First-principles data

At the DFT-LDA level, ordered Cd<sub>0.8</sub>Hg<sub>0.2</sub>Te (Imm2) (uniaxially strained by +1.5% along [100]) shows an electron effective mass m* of 0.03 m₀.
At the DFT (PBE) level, BGa<sub>2</sub>N<sub>4</sub>Sc (P3m1) shows an electron effective mass m* of 0.76 m₀.